Calculated properties

crystal  symmetry  system  theory  lowest zone-centre optic mode frequency (negative when imaginary) [cm^-1]
GaAs  P4₂/mnm  (001) in-plane biaxial strain of +2.4%  GFN1-xTB (tight binding)  29.15